Calculated properties

| Compound | Symmetry | System | Functional | Remark | Orientationally averaged effective hole mass (harmonic average) [m₀] |
|---|---|---|---|---|---|
| ZnGaInO<sub>4</sub> | R3m | under biaxial strain of -1.5% in the (0001) plane | r2SCAN | doubtful | 1.200 |